DFT results

- magnesium orthovanadate in No. 64, W_V, 1 in 4: HISS (remark: doubtful) calculated widest DOS gap near the Fermi level EF 3.489 eV; vs experiment: undoped Mg3V2O8 (Cmce): optical gap 3.85 eV (fundamental absorption boundary, optical absorption)
- (010)-oriented Pb3CdSeTe3 surface in No. 38, 8.8 Å film: HSE06 calculated band gap Eg 1.5 eV
- Ge2TeSe2S4 in No. 12: r2SCAN+rVV10 volume 23 A^3/atom
- tungsten dioxydichloride, two-dimensional structure: PBEsol ionization potential 8.0 eV
- NaSrLaF6 in No. 143, O_F (next to 8 F, 1 La, 1 Na and 2 Sr), 8.33% O: GW (G0W0 from HSE06) (remark: doubtful) calculated widest DOS gap near the Fermi level EF 6.096 eV
- LaPtInGa2 in No. 129: r²SCAN a-axis lattice constant 4.438 angstrom, unit cell dimension c 10.94 angstrom, mass per unit volume 9.064 g/cm3, avg. NN distance rNN 2.717 angstrom, separation of the closest pair of atoms 2.429 angstrom
- MgLa2Pt3Zn4 in C222, Ag substituting for Zn (site 1 of 3), 1 in 12: r²SCAN substitution energy E_sub 0.6 eV
- SrNi2Si2 in No. 139: LDA (VWN) density of states within about 0.4 eV of the Fermi energy 0.605 states/eV per atom